## Ti₂ZrSnO₈ [P422, #89]
CHGNet 0.3.0 (machine-learned potential) results
V/N: 10.8 A^3/atom

## ordered Hf₀.₅Zr₀.₅C [P4/mmm, #123]
TPSS results
ΔE_f: -1.08 eV per atom

## ordered Ge₀.₈₇₅Si₀.₁₂₅ [P-4m2, #115], uniaxially strained by +2% along [100]
Tersoff (force field) results
remark: without LO-TO splitting
ω_max(Γ): 428 cm⁻¹

## Ag₆CaSi₂ [P4/mmm, #123]
r²SCAN results
K_0: 91 GPa

## TiNaCs₂Cl₆ [Fm-3m, #225]
GGA-PBEsol results
remark: doubtful: the average over energy may be far from the value at the Fermi level itself, and can even change the other way
DOS within ~0.2 eV of E_F: 0.733 states/eV per atom

## Sn₂PbZnO₆ [R3, #146]
PBEsol+D3(BJ) results
calculated lowest direct band-gap energy E_dir: 1.812 eV

## chalcopyrite MgGeAs₂
GLLB-SC results
conduction-band effective mass: 0.11 m₀

## InAl5As4Bi2 [P3m1]
r²SCAN results
C33: 120.4 GPa
C44: 22.14 GPa
Poisson's ratio ν_H in the Hill approximation: 0.294
longitudinal wave speed c_L in a polycrystal: 4.362 km s⁻¹
S-wave velocity of the polycrystalline material: 2.355 km s⁻¹
elastic Debye temperature θ_D: 262.4 K

## Ge₃Si₂C [P3m1, #156], +3% [0001] uniaxial strain, lateral dimensions fixed
GFN1-xTB (tight binding) results
DOS within ~0.4 eV of E_F: 0.210 states/eV per atom
E(ε) − E(0): 9.321 meV per atom
longitudinal stress in uniaxial tension (+) or compression (−): 4.798 GPa

## RuIn₂ [P4/mmm, #123]
SevenNet-0 (machine-learned potential) results
ΔE_f: -0.11 eV per atom

## Sc4InY2P7 [R-3m], at 4.5 GPa
GGA-PBEsol results
DOS within ~0.4 eV of E_F: 0.180 states/eV per atom

## Ir₅Lu₂B₄ [Fmmm, #69]
HSE results
DOS within ~0.4 eV of E_F: 0.207 states/eV per atom

## PtNp [Cmcm, #63], (001)-plane biaxial strain: +1%
HSE results
V/N: 23.7 A^3/atom

## CsRbK2Pt2Te4 [C2], +0.5% biaxial strain in the (010) plane
GGA-PBEsol results
V/N: 34.1 A^3/atom

## mitrofanovite Pt3Te4 [R-3m]
PET-MAD-S 1.6 (machine-learned potential) results
remark: doubtful: it includes the strain energy of another functional's geometry
ΔE_f: -0.41 eV per atom

## CuFeS2 [I-4], +4.5% uniaxial strain along [001]
r²SCAN results
total magnetic moment per atom: 0.00 μB/atom